the gas-phase electron-impact dissociative ionization NiHF + e⁻ → H⁺ + NiF + 2e⁻ was studied in r²SCAN-D4//ωB97X-D3(BJ) (remark: not checked against measurements; an electronic state is unsure), where its 0 K thermochemical limit for the reaction equals 16.57 eV.
Within PBE0-D3(BJ)//ωB97X-D3(BJ), e + IrI(CO) → CO + IrI+ + 2e (dissociative ionization, gas phase) (remark: not checked against measurements; a ground state's spin is unsure) is found to have a 0 K thermochemical limit for the reaction of 11.17 eV.
Within B2GP-PLYP-D3(BJ)//ωB97X-D3(BJ), the gas-phase dissociative electron attachment e⁻ + SiMe2Cl2 → SiMe2Cl⁻ + Cl (remark: not checked against measurements) is found to have a 0 K thermochemical limit for the reaction of 3.44 eV.
Within r²SCAN-D4//ωB97X-D3(BJ), the F⁻ + WSF3⁺ ion-pair channel of gas-phase WSF4 under electron impact (remark: not checked against measurements) is found to have a 0 K thermochemical limit for the reaction of 10.23 eV.
the gas-phase ion-pair formation e⁻ + GeH2(iPr) → GeH2⁻ + iPr⁺ + e⁻ was studied in r²SCAN-D4//ωB97X-D3(BJ) (remark: not checked against measurements), where its 0 K thermochemical limit for the reaction equals 7.99 eV.
Within ωB97M-V//ωB97X-D3(BJ), the gas-phase ion-pair formation e⁻ + BBr3(SMe2) → BBr2(SMe2)⁺ + Br⁻ + e⁻ (remark: not checked against measurements) is found to have a 0 K thermochemical limit for the reaction of 6.29 eV.
Within PBE0-D3(BJ)//ωB97X-D3(BJ), the gas-phase dissociative ionization e⁻ + SnCl3(dmae) → SnCl2(dmae)⁺ + Cl + 2 e⁻ (dmae: 2-dimethylaminoethoxo) (remark: not checked against measurements) is found to have a 0 K thermochemical limit for the reaction of 10.04 eV.
the gas-phase dissociative ionization e⁻ + AuCl(NH3) → Au(NH3)⁺ + Cl + 2 e⁻ was studied in PBE0-D3(BJ)//ωB97X-D3(BJ) (remark: not checked against measurements), where its 0 K thermochemical limit for the reaction equals 11.15 eV.
Within PBE0-D3(BJ)//ωB97X-D3(BJ), the H⁻ + BH2(AsH3)⁺ ion-pair channel of gas-phase BH3(AsH3) under electron impact (remark: not checked against measurements) is found to have a 0 K thermochemical limit for the reaction of 9.97 eV.
Within ωB97M-V//ωB97X-D3(BJ), the reaction MnOBr(g) + e⁻ → MnO⁻(g) + Br(g) (remark: not checked against measurements; spin-contaminated) is found to have a 0 K thermochemical limit for the reaction of 1.72 eV.
Within B2GP-PLYP-D3(BJ)//ωB97X-D3(BJ), the gas-phase dissociative electron attachment e⁻ + InCl2(Me-amd) → InCl(Me-amd) + Cl⁻ (Me-amd: N,N'-dimethylacetamidinato) (remark: not checked against measurements) is found to have a 0 K thermochemical limit for the reaction of 0.51 eV.
Within r²SCAN-D4//ωB97X-D3(BJ), the gas-phase dissociative electron attachment e⁻ + ZnEt(iPr) → ZnEt + iPr⁻ (remark: not checked against measurements) is found to have a 0 K thermochemical limit for the reaction of 2.75 eV.
Within ωB97M-V//ωB97X-D3(BJ), the reaction PO2F(g) + e⁻ → POF⁻(g) + O(g) (remark: not checked against measurements) is found to have a 0 K thermochemical limit for the reaction of 3.91 eV.
Within r²SCAN-D4//ωB97X-D3(BJ), the gas-phase electron-impact dissociative ionization FeI2(CO) + e⁻ → I⁺ + FeI(CO) + 2e⁻ (remark: not checked against measurements; includes a large, rough spin-orbit shift) is found to have a 0 K thermochemical limit for the reaction of 12.48 eV.
Within PBE0-D3(BJ)//ωB97X-D3(BJ), e + BCl2(OH) → OH + BCl2+ + 2e (dissociative ionization, gas phase) (remark: not checked against measurements) is found to have a 0 K thermochemical limit for the reaction of 13.57 eV.
the gas-phase dissociative electron attachment e⁻ + Ta(NtBu)(NH2) → Ta(NtBu) + NH2⁻ was studied in r²SCAN-D4//ωB97X-D3(BJ) (remark: not checked against measurements), where its 0 K thermochemical limit for the reaction equals 3.63 eV.
the gas-phase ion-pair formation e⁻ + Ni(MeCp)(OH) → Ni(OH)⁺ + MeCp⁻ + e⁻ was studied in B2GP-PLYP-D3(BJ)//ωB97X-D3(BJ) (remark: not checked against measurements), where its 0 K thermochemical limit for the reaction equals 10.19 eV.
the gas-phase dissociative ionization e⁻ + TiCl3(OEt) → TiCl3 + OEt⁺ (rearranged) + 2 e⁻ was studied in ωB97M-V//ωB97X-D3(BJ) (remark: not checked against measurements), where its 0 K thermochemical limit for the reaction equals 10.10 eV.
Within B2GP-PLYP-D3(BJ)//ωB97X-D3(BJ), the gas-phase ion-pair formation e⁻ + PH(NMe2) → PH⁻ + NMe2⁺ + e⁻ (remark: not checked against measurements; a ground state's spin is unsure; the ion is taken intact, though it has a lower isomer) is found to have a 0 K thermochemical limit for the reaction of 10.82 eV.
Within PBE0-D3(BJ)//ωB97X-D3(BJ), the gas-phase electron-impact dissociative ionization SeHBr + e⁻ → H⁺ + SeBr + 2e⁻ (remark: not checked against measurements) is found to have a 0 K thermochemical limit for the reaction of 16.52 eV.
Within r²SCAN-D4//ωB97X-D3(BJ), the gas-phase dissociative electron attachment e⁻ + ScCl3 → ScCl2 + Cl⁻ (remark: not checked against measurements) is found to have a 0 K thermochemical limit for the reaction of 1.71 eV.
Within B2GP-PLYP-D3(BJ)//ωB97X-D3(BJ), the gas-phase dissociative ionization e⁻ + BCl3(thf) → BCl2(thf)⁺ + Cl + 2 e⁻ (thf: tetrahydrofuran) (remark: not checked against measurements) is found to have a 0 K thermochemical limit for the reaction of 9.73 eV.
Within PBE0-D3(BJ)//ωB97X-D3(BJ), the gas-phase dissociative electron attachment e⁻ + Ti(OiPr)3 → Ti(OiPr)2 + OiPr⁻ (remark: not checked against measurements) is found to have a 0 K thermochemical limit for the reaction of 2.93 eV.
Within CCSD(T)//ωB97X-D3(BJ), dissociative electron ionisation of isolated SnH2(NH2)2 (products: SnH2(NH2), NH2⁺, 2 e⁻) (remark: not checked against measurements) is found to have a 0 K thermochemical limit for the reaction of 14.31 eV.
Within CCSD(T)//ωB97X-D3(BJ), the gas-phase dissociative ionization e⁻ + TaMe3 → TaMe2 + CH3⁺ + 2 e⁻ (remark: not checked against measurements; a ground state's spin is unsure; spin-contaminated) is found to have a 0 K thermochemical limit for the reaction of 12.91 eV.
the gas-phase dissociative electron attachment e⁻ + WCp(CO)2 → WCp(CO)⁻ + CO was studied in B2GP-PLYP-D3(BJ)//ωB97X-D3(BJ) (remark: not checked against measurements; a ground state's spin is unsure), where its 0 K thermochemical limit for the reaction equals 1.28 eV.
the gas-phase ion-pair formation e⁻ + SiMe(NC4H8) → Si(NC4H8)⁺ + CH3⁻ + e⁻ (ligand: pyrrolidino) was studied in r²SCAN-D4//ωB97X-D3(BJ) (remark: not checked against measurements), where its 0 K thermochemical limit for the reaction equals 9.38 eV.
Within r²SCAN-D4//ωB97X-D3(BJ), dissociative electron ionisation of isolated ZrCl4(C2H4) (products: ZrCl4, C2H4⁺, 2 e⁻) (remark: not checked against measurements) is found to have a 0 K thermochemical limit for the reaction of 10.36 eV.
Within B2GP-PLYP-D3(BJ)//ωB97X-D3(BJ), the gas-phase dissociative electron attachment e⁻ + AuMe(PH3) → AuMe⁻ + PH3 (remark: not checked against measurements) is found to have a 0 K thermochemical limit for the reaction of 0.96 eV.
Within B2GP-PLYP-D3(BJ)//ωB97X-D3(BJ), the gas-phase ion-pair formation e⁻ + Rh(NH2)(chd) → Rh(NH2)⁻ + chd⁺ + e⁻ (chd: 1,3-cyclohexadiene) (remark: not checked against measurements; the double hybrid and the other functionals disagree) is found to have a 0 K thermochemical limit for the reaction of 10.76 eV.
the gas-phase dissociative ionization e⁻ + HfCl4(OH2) → HfCl4 + H2O⁺ + 2 e⁻ was studied in PBE0-D3(BJ)//ωB97X-D3(BJ) (remark: not checked against measurements), where its 0 K thermochemical limit for the reaction equals 12.99 eV.
Within PBE0-D3(BJ)//ωB97X-D3(BJ), the gas-phase electron-impact dissociative ionization e + RhF4 → RhF3⁺ + F + 2e (remark: not checked against measurements; a ground state's spin is unsure) is found to have a 0 K thermochemical limit for the reaction of 14.25 eV.